Simulation summary

r2SCAN+rVV10 predicts that HfCl4 adsorbed on graphite(0001) (intact molecule, surface coverage 0.77 nm^-2) has a shortest nonbonded Hf···C distance between adsorbate Hf and surface C of 4.05 Å and a largest-magnitude change in Hf-Cl bond length on adsorption (signed) of 0.003 Å.